Simulation summary

We ran RPBE on the Si-terminated fluorite CoSi2(111) / Si-terminated fluorite NiSi2(111) junction (listed from the bottom up, strained by up to 0.7%, close-packed rows parallel) (remark: the same calculation in r2SCAN missed its lab check; an idealized interface) and found that its work of adhesion Wad of the CoSi2 (lower)/NiSi2 (upper) interface is 2.32 J/m^2.